interstitial H near the interface of nitrided SiO2 on 4H-SiC(11-20), 4.9 Å into the amorphous SiO2 from interface 2, bonded to 1 O at charge +1, bonded to 1 Si at charge -1 by HSE06 hybrid DFT (remark: one site in one model; its depth differs with its charge; this method missed its lab check) => effective electron correlation energy, U_eff, of the defect in charge state 0 -1.06 eV